Simulation summary

BaMnO3 (space group P63mc), +0.75% biaxial strain in the (0001) plane
functional: WC
largest local magnetic moment (spin contribution): 2.700 μ_B
lab value: unstrained BaMnO3 (hexagonal, P63/mmc): ordered moment = 3 μB (for Mn, 1.8 K)

K2BiAsSnS6 (space group P3)
functional: AM05
calculated direct band gap: 1.458 eV